Computed values

| formula | symmetry | system | theory | result |
|---|---|---|---|---|
| Ta₅Rh(110) surface | P4/mmm, #123 | d_slab = 9.2 Å | r²SCAN | electron work function 4.65 eV |
| Co2Pt2Ni5 | C2/m | (100) surface, 10.2 Å film | PBEsol | magnetic moment 0.88 μ_B/atom |